1. Al₃Ni₂(0001) surface [R-3m, no. 166], film thickness 9.9 Å: PBEsol work function 4.34 eV
2. SrCd₂P₂(0001) surface [P-3m1, no. 164], film thickness 7.3 Å: WC electron affinity 3.65 eV
3. GeSi₁₅ [Amm2, no. 38], P substituting for Si (PSi) (site 4 of 8), 1 out of 30: PET-OMat-S (machine-learned potential) substitution energy 0.11 eV
4. In₃AlP₄(010) surface [Cm, no. 8], film thickness 8.3 Å: HSE06@PBE electron affinity 3.68 eV
5. CoNiBr₄ [C2/m, no. 12]: AM05 largest spin moment on one atom 2.407 μB
6. GeSb₂S₂Te₂ [R3m, no. 160], neutral vacancy on the S sublattice (VS) (6-fold site), 28-atom supercell, elemental reference states: MACE-MPA-0 (machine-learned potential) (remark: doubtful: it includes the strain energy of another functional's geometry) defect formation energy 0.95 eV
7. TiSnSe4 [P-3m1], neutral Sn vacancy, 24-atom cell: PBE+D3(BJ) mean outward shift of the defect site's first shell of neighbours -0.087 Å, largest shift of a host atom 0.095 Å
8. CsK₂RbN₂O₁₆Br₂ [C222, no. 21]: vdW-DF computed band gap 0.00 eV
9. MgZn₂Cd₂O₅ [Cm, no. 8]: optB88-vdW (remark: doubtful: it includes the strain energy of another functional's geometry) energy of formation -1.71 eV/atom
10. rutile-type manganous fluoride(001) surface, film thickness 6.6 Å: PBEsol (remark: not the ground state) electron affinity 2.98 eV
11. Zn₄Se₃Te [P1, no. 1]: LDA hole mass (harmonic mean over directions) 0.232 m_e
12. MgZnO₂ [P-4m2, no. 115], neutral vacancy on the Zn sublattice (VZn), 32-atom supercell, elemental reference states: MACE-MPA-0 (machine-learned potential) defect formation energy 4.36 eV
13. CoPtSi2 [Pmn21], (100) surface, 6.8 Å film: PBEsol mean distance to the nearest neighbour 2.258 Å, distance between the film's outermost nuclei 5.040 Å, shortest distance between two atoms 2.186 Å
14. ZrTiSi₄(010) surface [Amm2, no. 38], film thickness 7.2 Å: r²SCAN surface energy 2.02 J/m2
15. WMoSe₂Te₂ [P3m1, no. 156], vanadium substituting for W, 1 out of 4: r2SCAN+D3(BJ) computed widest gap near the Fermi level 0.296 eV, computed gap between filled and empty levels 0.000 eV
16. MnZnBr4 [P2/m], sheet, 1 layer: HSE06 electron affinity 3.53 eV
17. alpha-lithium aluminium oxide [R-3m, no. 166], neutral H interstitial (Hᵢ), 28-atom supercell, elemental reference states: PBE+D4 (remark: doubtful: it includes the strain energy of another functional's geometry) defect formation energy 3.69 eV
18. romarchite (tin(II) oxide), freestanding sheet, N = 3 layers: r2SCAN+D3(BJ) ionization energy 4.41 eV; vs expt.: SnO (P4/nmm): ionisation energy = 4.65 eV (film, p-type, measured in air, photoelectron spectroscopy in air)
19. RuCoSi₂(100) surface [P2₁, no. 4], film thickness 9.1 Å: PBEsol mean distance to the nearest neighbour 2.301 Å, distance between the film's outermost nuclei 7.937 Å, shortest distance between two atoms 2.283 Å
20. PbSiGe₂ [P-4m2, no. 115], neutral O interstitial (Oᵢ), simulation box of 32 atoms: PBEsol largest shift of a host atom 0.625 Å
21. Hf2CSn MAX phase [P63/mmc]: PBEsol density of states within about 0.4 eV of the Fermi level 0.339 states/eV per atom
22. Sc2InN3 [C2/m], (100) surface, 4.7 Å film: LDA mean distance to the nearest neighbour 2.166 Å, distance between the film's outermost nuclei 3.209 Å, shortest distance between two atoms 2.119 Å
23. germanium(II) telluride, (11-20)-cut slab, ~13 Å thick, outermost Ge replaced by Pb: PBE0@PBE computed band gap 1.47 eV
24. GaBAl₆N₈ [Pm, no. 6]: PBEsol mean electronic relative permittivity 4.829, long-wavelength refractive index (mean over directions) 2.197